Calculations on the band of the rock of SiH3 bonded to Si (mixed with the motion of the slab's own bonds; 2 modes per cell) at the reacting site after the step SiH3Cl(g) → SiH3* + Cl* (at two bonded surface atoms (bare Si and bare Si)) on otherwise hydrogen-terminated Si(110) surface (simulation cell of 1.3 nm²) with r2SCAN+rVV10 (remark: not checked against measurements; this method's intensities are noisy on Si and Ge, and weak ones by twofold or more; the product may have lower forms) yield an infrared intensity (per cell, field normal to the surface) of 4.0 km/mol.
With rev-vdW-DF2, we obtain for the band of the Al-O stretch of OH bonded to Al (mixed with the motion of the slab's own bonds; one mode per cell) at the reacting site before the step O-H* + SiMe3(NMe2) → O-SiMe3* + HNMe2 on Al2O3 (amorphous, surface OH: 7.2 nm⁻²) (simulation cell of 1.1 nm²) (remark: not checked against measurements; one small patch, and a learned potential made the glass) an infrared intensity (per cell, field normal to the surface) of 27 km/mol.
With PBEsol, we obtain for the band of the Si-O stretch of OH bonded to Hf and Si (mixed with the bend of OH bonded to Si; one mode per cell) at the reacting site after the step O-H* + HfCl4 → O-HfCl3* + HCl on amorphous SiO2 with 4.1 OH per nm² (1.5 nm² cell) (remark: not checked against measurements; one small patch, and a learned potential made the glass; the product may have lower forms) an infrared intensity (per cell, field normal to the surface) of 16 km/mol.